Calculated properties

We ran sX-LDA on Ti₂VSSe₅ (space group P3m1, No. 156) and found that its largest local spin magnetic moment μ_spin is 1.766 μ_B.
We ran PBEsol on Mn₅Ni (space group Pmmm, No. 47) and found that its volume per atom is 10.4 Å³ per atom.